With optB86b-vdW, we obtain for In2S3 bilayer (α-In2Se3 type) with the upper layer fourfold side down on the lower layer fourfold side up, sliding from AcBbA BcCaB to AcBbA CaAbC (sites lettered from the bottom, anions in capitals) (remark: not checked against measurements; a layer's own planes slip at some shifts, so it may keep its form only by symmetry; this method probably binds layers somewhat too strongly) an Eb of 18.97 meV Å⁻². Calculations on substitutional nitrogen complexed with substitutional tin in c-elemental silicon (net spin 0 μB at charge +1 and 1 μB at charge 0) with DFT-HSE06 yield a mass-weighted displacement ΔQ between charge states +1 and 0 of 2.34 amu^½ Å and a largest atom displacement on changing charge state, +1/0 of 0.32 Å. Calculations on the reaction Rh(EtCp)(cod)* → Rh(cod)* + (EtCp)* on Rh(211) precovered with 7.9 O per nm² (1.78 nm² cell, cod: 1,5-cyclooctadiene) with r²SCAN+rVV10//rev-vdW-DF2 (remark: the same calculation in rev-vdW-DF2 missed its lab check on clean surfaces' barriers; the slab's lower magnetic state isn't used; it binds differently on the clean surface) yield a transition-state destabilisation relative to the clean surface, both energies referenced to the gas (positive = less stable) of 2.46 eV. Calculations on aluminum replacing a dangling-bond carbon atom back-bonded to three silicon atoms close to the interface of SiO2 with the polar surfaces of 4H-SiC (0.9 Å into the 4H-SiC from interface 2, the C face, (000-1), of 4H-SiC against SiO2) with TASK (remark: one site in one model; its depth differs with its charge; the same calculation in HSE06 missed its lab check) yield an Et − Ev (0/-1), 4H-SiC of 2.57 eV.